Q: What does DFT (r2SCAN) give for Sc4Ru3Sn (R-3m)?
A: The plasma frequency is 3.78 eV, the rms Fermi velocity is 4.68 ×10⁵ m/s, the resistivity times mean free path is 16.9 ×10⁻¹⁶ Ω m², the lowest plasma frequency is 3.57 eV, the highest plasma frequency is 3.87 eV and the resistivity times mean free path along best axis is 16.1 ×10⁻¹⁶ Ω m².

Q: What does DFT (r2SCAN) give for LaMn4B4 (P2/c)?
A: The plasma frequency is 1.58 eV, the rms Fermi velocity is 1.50 ×10⁵ m/s, the resistivity times mean free path is 32.2 ×10⁻¹⁶ Ω m², the lowest plasma frequency is 1.50 eV, the highest plasma frequency is 1.66 eV and the resistivity times mean free path along best axis is 31.1 ×10⁻¹⁶ Ω m².

Task: estimate the r2SCAN+rVV10 result for Y8PtTe4S3 (R-3m).
Answer: plasma frequency 2.16 eV, rms Fermi velocity 3.43 ×10⁵ m/s, resistivity times mean free path 39.3 ×10⁻¹⁶ Ω m², lowest plasma frequency 2.15 eV, highest plasma frequency 2.18 eV and resistivity times mean free path along best axis 39.0 ×10⁻¹⁶ Ω m²

Task: estimate the DFT (r2SCAN) result for BaAg (Pnma).
Answer: plasma frequency 2.53 eV, rms Fermi velocity 3.66 ×10⁵ m/s, resistivity times mean free path 29.9 ×10⁻¹⁶ Ω m², lowest plasma frequency 2.34 eV, highest plasma frequency 2.77 eV and resistivity times mean free path along best axis 26.0 ×10⁻¹⁶ Ω m²

Task: estimate the DFT (r2SCAN) result for Ca2IrGe2 (C2/m).
Answer: plasma frequency 2.84 eV, rms Fermi velocity 4.30 ×10⁵ m/s, resistivity times mean free path 27.7 ×10⁻¹⁶ Ω m², lowest plasma frequency 1.87 eV, highest plasma frequency 3.84 eV and resistivity times mean free path along best axis 15.5 ×10⁻¹⁶ Ω m²

Task: estimate the DFT (r2SCAN) result for Mn3NiAs4 (P2/m).
Answer: plasma frequency 4.56 eV, rms Fermi velocity 4.64 ×10⁵ m/s, resistivity times mean free path 12.7 ×10⁻¹⁶ Ω m², lowest plasma frequency 4.37 eV, highest plasma frequency 4.66 eV and resistivity times mean free path along best axis 12.0 ×10⁻¹⁶ Ω m²

Task: estimate the DFT (r2SCAN) result for Sr2NiPt4Ga3 (P-4m2).
Answer: plasma frequency 3.20 eV, rms Fermi velocity 3.97 ×10⁵ m/s, resistivity times mean free path 21.4 ×10⁻¹⁶ Ω m², lowest plasma frequency 2.72 eV, highest plasma frequency 3.42 eV and resistivity times mean free path along best axis 18.7 ×10⁻¹⁶ Ω m²

Q: What does DFT (r2SCAN) give for CsAg5F8 (C2/m)?
A: The plasma frequency is 0.66 eV, the rms Fermi velocity is 1.08 ×10⁵ m/s, the resistivity times mean free path is 130 ×10⁻¹⁶ Ω m², the lowest plasma frequency is 0.24 eV, the highest plasma frequency is 0.92 eV and the resistivity times mean free path along best axis is 61.0 ×10⁻¹⁶ Ω m².

Task: estimate the r2SCAN+U result for BiCrIrO6 (P4_2nm).
Answer: plasma frequency 0.98 eV, rms Fermi velocity 2.23 ×10⁵ m/s, resistivity times mean free path 132 ×10⁻¹⁶ Ω m², lowest plasma frequency 0.80 eV, highest plasma frequency 1.05 eV and resistivity times mean free path along best axis 108 ×10⁻¹⁶ Ω m²

Q: What does DFT (r2SCAN) give for Hf2NbGe6 (C222)?
A: The plasma frequency is 4.52 eV, the rms Fermi velocity is 7.02 ×10⁵ m/s, the resistivity times mean free path is 17.8 ×10⁻¹⁶ Ω m², the lowest plasma frequency is 4.28 eV, the highest plasma frequency is 4.66 eV and the resistivity times mean free path along best axis is 16.4 ×10⁻¹⁶ Ω m².

Task: estimate the DFT (r2SCAN) result for YSc2P3 (P-3m1).
Answer: plasma frequency 2.43 eV, rms Fermi velocity 6.91 ×10⁵ m/s and resistivity times mean free path 58.3 ×10⁻¹⁶ Ω m²

Task: estimate the DFT (r2SCAN) result for PdRu2O6 (P321).
Answer: plasma frequency 1.12 eV, rms Fermi velocity 1.32 ×10⁵ m/s, resistivity times mean free path 56.1 ×10⁻¹⁶ Ω m², lowest plasma frequency 0.75 eV, highest plasma frequency 1.63 eV and resistivity times mean free path along best axis 27.6 ×10⁻¹⁶ Ω m²

Q: What does DFT (r2SCAN) give for Sr4Ru4O11 (P1)?
A: The plasma frequency is 1.92 eV, the rms Fermi velocity is 3.20 ×10⁵ m/s, the resistivity times mean free path is 46.1 ×10⁻¹⁶ Ω m², the lowest plasma frequency is 1.02 eV, the highest plasma frequency is 2.31 eV and the resistivity times mean free path along best axis is 34.9 ×10⁻¹⁶ Ω m².

Task: estimate the DFT (r2SCAN) result for CaHf2Ir3 (P4/mmm).
Answer: plasma frequency 4.35 eV, rms Fermi velocity 5.49 ×10⁵ m/s, resistivity times mean free path 15.5 ×10⁻¹⁶ Ω m², lowest plasma frequency 3.36 eV, highest plasma frequency 5.85 eV and resistivity times mean free path along best axis 9.74 ×10⁻¹⁶ Ω m²

Task: estimate the DFT (r2SCAN) result for Zr3AuC (Cmcm).
Answer: plasma frequency 2.93 eV, rms Fermi velocity 3.26 ×10⁵ m/s, resistivity times mean free path 19.4 ×10⁻¹⁶ Ω m², lowest plasma frequency 2.38 eV, highest plasma frequency 3.30 eV and resistivity times mean free path along best axis 16.2 ×10⁻¹⁶ Ω m²

Q: What does DFT (r2SCAN) give for Mg3Co2Ga7 (C2/c)?
A: The plasma frequency is 3.20 eV, the rms Fermi velocity is 4.02 ×10⁵ m/s, the resistivity times mean free path is 20.9 ×10⁻¹⁶ Ω m², the lowest plasma frequency is 2.10 eV, the highest plasma frequency is 3.86 eV and the resistivity times mean free path along best axis is 15.7 ×10⁻¹⁶ Ω m².

Task: estimate the DFT (r2SCAN) result for Y2Co15Cu2 (R-3m).
Answer: plasma frequency 3.80 eV, rms Fermi velocity 3.32 ×10⁵ m/s, resistivity times mean free path 15.9 ×10⁻¹⁶ Ω m², lowest plasma frequency 3.77 eV, highest plasma frequency 3.87 eV and resistivity times mean free path along best axis 15.7 ×10⁻¹⁶ Ω m²

Q: What does DFT (r2SCAN) give for WMoCr (Amm2)?
A: The plasma frequency is 5.08 eV, the rms Fermi velocity is 5.71 ×10⁵ m/s, the resistivity times mean free path is 11.8 ×10⁻¹⁶ Ω m², the lowest plasma frequency is 4.12 eV, the highest plasma frequency is 5.57 eV and the resistivity times mean free path along best axis is 9.80 ×10⁻¹⁶ Ω m².

Task: estimate the DFT (r2SCAN) result for Fe2Pd4Pt (Immm).
Answer: plasma frequency 4.49 eV, rms Fermi velocity 4.24 ×10⁵ m/s, resistivity times mean free path 11.3 ×10⁻¹⁶ Ω m², lowest plasma frequency 1.89 eV, highest plasma frequency 6.83 eV and resistivity times mean free path along best axis 5.05 ×10⁻¹⁶ Ω m²

Q: What does DFT (r2SCAN) give for YMgHg2 (Fm-3m)?
A: The plasma frequency is 5.88 eV, the rms Fermi velocity is 10.2 ×10⁵ m/s and the resistivity times mean free path is 14.6 ×10⁻¹⁶ Ω m².

Q: What does DFT (r2SCAN) give for Ti2Co2Ni (Cmcm)?
A: The plasma frequency is 3.29 eV, the rms Fermi velocity is 3.09 ×10⁵ m/s, the resistivity times mean free path is 15.3 ×10⁻¹⁶ Ω m², the lowest plasma frequency is 1.61 eV, the highest plasma frequency is 3.98 eV and the resistivity times mean free path along best axis is 11.1 ×10⁻¹⁶ Ω m².

Task: estimate the DFT (r2SCAN) result for CaMg2In (F-43m).
Answer: plasma frequency 5.50 eV, rms Fermi velocity 9.97 ×10⁵ m/s and resistivity times mean free path 16.2 ×10⁻¹⁶ Ω m²

Q: What does DFT (r2SCAN) give for ScIr3Ge7 (R-3c)?
A: The plasma frequency is 1.15 eV, the rms Fermi velocity is 3.29 ×10⁵ m/s, the resistivity times mean free path is 142 ×10⁻¹⁶ Ω m², the lowest plasma frequency is 0.90 eV, the highest plasma frequency is 1.26 eV and the resistivity times mean free path along best axis is 115 ×10⁻¹⁶ Ω m².

Q: What does DFT (r2SCAN) give for Pd5TlAs (P4/mmm)?
A: The plasma frequency is 3.17 eV, the rms Fermi velocity is 6.51 ×10⁵ m/s, the resistivity times mean free path is 34.0 ×10⁻¹⁶ Ω m², the lowest plasma frequency is 2.99 eV, the highest plasma frequency is 3.50 eV and the resistivity times mean free path along best axis is 26.1 ×10⁻¹⁶ Ω m².